| crystal | space group | functional | mean LO phonon frequency ω_LO [meV] |
|---|---|---|---|
| Ca3Ga2N4 | C2/m, No. 12 | r²SCAN | 67 |
| Ca3Sb2 | P-3m1 | r²SCAN+rVV10 and r²SCAN | 24 |
| Ca4AsNSe | I4mm | r²SCAN | 33 |
| I-copper tungsten sulfide | I-42m, No. 121 | r²SCAN+rVV10 and r²SCAN | 50 |
| ordered Ba0.5Sr0.5Te0.5S0.5 | R3m, No. 160 | r²SCAN+rVV10 and r²SCAN | 26 |
| AgMg2InS4 | I-42m | r²SCAN | 42 |
| RbIO3 (rubidium iodate) | R3m, No. 160 | r²SCAN | 30 |
| LaRhS3 | Pnma | r²SCAN | 23 |
| Cd2Os(CN)6 (cadmium hexacyanoosmate(II)) | P-31m, No. 162 | r²SCAN | 32 |
| Ag2BaS3SeSn | P1, No. 1 | r²SCAN+rVV10 and r²SCAN | 21 |
| CaLa2O6Sn | R-3, No. 148 | r²SCAN | 55 |
| AsBiMgO5 | P-1, No. 2 | r²SCAN | 55 |
| α-MoO3 | Pnma | r²SCAN+rVV10 and r²SCAN | 83 |
| BaCuScSe3 | Cmcm | r²SCAN | 27 |
| Ba6Nb4O18Sn | R-3m, No. 166 | r²SCAN | 61 |
| Ag2PbO2 (silver plumbite) | C2/c, No. 15 | r²SCAN | 38 |
| SiSe2 (silicon diselenide) | I4/mcm, No. 140 | r²SCAN+rVV10 and r²SCAN | 50 |
| PbPo (lead polonide) | Fm-3m, No. 225 | r²SCAN+rVV10 and r²SCAN | 12 |
| Cd3(BO3)2 (cadmium orthoborate) | Pnnm, No. 58 | r²SCAN | 53 |
| AlIrTiZn | F-43m, No. 216 | r²SCAN | 23 |
| O6PtSrW | P312, No. 149 | r²SCAN | 51 |
| AgBaLaSe2Te | Cmcm, No. 63 | r²SCAN+rVV10 and r²SCAN | 18 |
| La2MgO6Si | R-3, No. 148 | r²SCAN | 67 |
| half-Heusler PdSnTi | F-43m, No. 216 | r²SCAN | 30 |
| F2O2Pd | P-1, No. 2 | r²SCAN+rVV10 and r²SCAN | 59 |
| AuKS | Cmcm, No. 63 | r²SCAN+rVV10 and r²SCAN | 18 |
| alpha-bismuth tetratitanate | - | r²SCAN | 76 |
| stibnite Sb2S3 | Pnma | r²SCAN+rVV10 and r²SCAN | 25 |
| ErS2 | P21/c, No. 14 | r²SCAN | 30 |
| wurtzite-stannite CdCu2S4Si | - | r²SCAN | 33 |
| AsLiMg | F-43m, No. 216 | r²SCAN | 41 |
| Se3Tl2Zr | P21/m, No. 11 | r²SCAN+rVV10 and r²SCAN | 20 |